Simulation summary

OH-terminated m-HfO2(001) (7.6 bridging OH nm⁻²), surface Hf atom (bonded to 6 O, and to O of the adsorbate; 1.1 Å below the adsorbate-free surface's top heavy atom) beside the adsorbed product of the step O-HfCl3* + H2O → O-HfCl2(OH)* + HCl (earlier: HfCl4 binds at O-H and loses Cl as HCl), coverage 0.95 per nm²
functional: r2SCAN on r2SCAN+rVV10 geometries
remark: the product may have lower forms
Bader charge of Hf (ground state): 2.68 e
Bader charge of Hf (with the core hole, counting its charge): 2.83 e